Computed values

| formula | symmetry | system | theory | isotropic average of the lattice thermal conductivity κ_l at 600 K from MLP-based BTE calculations [W m⁻¹ K⁻¹] | MLIP-BTE lattice thermal conductivity κ_L in the best-conducting direction at 600 K [W m⁻¹ K⁻¹] | lattice contribution to the thermal conductivity at 600 K, minimized over direction (Boltzmann equation, ML interatomic potential) [W m⁻¹ K⁻¹] | ratio of maximum to minimum directional lattice thermal conductivity at 600 K from the Boltzmann transport equation with a machine learning interatomic potential | average lattice thermal conductivity without isotope scattering at 600 K from the Boltzmann transport equation with a machine-learned interatomic potential [W m⁻¹ K⁻¹] | mean relative phonon linewidth at 600 K (BTE, machine-learning potential) [%] |
|---|---|---|---|---|---|---|---|---|---|
| SiO2 | I-42d | temperature: 600 | Boltzmann equation in PET-MAD, on a structure that the potential relaxed and DFT didn't | 6.43 | 6.87 | 5.54 | 1.24 | 6.44 | 4.50 |
| Cr2BeO4 | Pnma | temperature: 600 | Boltzmann equation in PET-OMat, on a structure that the potential relaxed and DFT didn't | 18.10 | 19.76 | 15.64 | 1.26 | 18.20 | 1.11 |